Computed values

According to DD-RSH-CAM, the S vacancy in Ag2 Hg1 S2 Se2 Si1 in Fmm2 (remark: further charges may be stable) has a transition level above valence band (+2/0) of 0.73 eV and a transition level below conduction band (+2/0) of 0.63 eV. According to r2SCAN+rVV10 with HSE06 band edges, O on P's site in In4As3P in Pmm2 has a transition level above valence band (+1/0) of 0.63 eV and a transition level below conduction band (+1/0) of 0.00 eV.